DFT results

| Compound | Space group | System | Method | Result |
|---|---|---|---|---|
| Ca2GaSi | Amm2 | - | r²SCAN-L | density of states within about 0.2 eV of the Fermi level 0.306 states/eV per atom; mean Fermi velocity 4.272 10⁵ m/s |
| WPt5 | P2/m | - | PBEsol+SOC | density of states within about 0.4 eV of the Fermi level 0.861 states/eV per atom |
| Ta3W2 | I4/mmm | on the lattice of Ta3Nb2 | GGA-PBEsol | resistivity times mean free path, ρλ (along c) 9.078 10⁻¹⁶ Ω m² |
| LaAlSeS | Pm | - | HSE | highest zone-centre vibration of the computed cell 399.2 cm⁻¹ |